gaseous MoO2(OH)2⁻, doublet, anion of: dihydroxodioxomolybdenum
functional: ωB97X-D3(BJ)
lowest Hirshfeld spin population on one hydroxo ligand: 0.05
highest Hirshfeld spin population on one hydroxo ligand: 0.06